Compound	Space group	Case	measured	Theory	Result
lutetium aluminum oxide LuAlO3	Ia-3	-	LuAlO3 (perovskite, Pnma): density 8.34 g/cm³ (single crystal)	r²SCAN	crystal density 7.39 g cm⁻³; formation energy ΔEcp relative to the most competing phases 43 meV atom⁻¹; cohesive energy 6.86 eV/atom
titanium nitride Ti8N7	C2/m	-	-	r²SCAN	crystal density 5.28 g cm⁻³; formation energy ΔEcp relative to the most competing phases 0 meV atom⁻¹; cohesive energy 6.61 eV/atom; total density of states (TDOS) at EF 0.41 per eV per atom
(40-3) TaBr3Cl surface	C2/m	-	-	r²SCAN	surface energy per unit area 0.04 J/m2
yttrium gold gallium oxide Y2AuGaO5	P31m	-	-	r²SCAN	magnetization M 0.00 μ_B/atom
calcium ferrite-type MgAl2O4	-	F interstitial (F_i)	-	r2SCAN, against HSE06's band edges	depth of the donor charge transition level from the CBM 4.77 eV; acceptor transition level relative to the valence band maximum 2.37 eV; depth ΔE of the deepest defect level from the closer of Ec and Ev 2.37 eV
platinum gallium germanide Pt2Ga3Ge	Pn-3m	(221) surface plane	-	r²SCAN	surface energy per unit area 1.03 J/m2
Ca2RhNbO6	P21/c	-	-	r2SCANh	magnetization M 0.00 μ_B/atom
hafnium nickel silicide HfNiSi	Pnma	-	-	r2SCAN, from the Fermi surface	⟨ħω_p⟩ 1.11 eV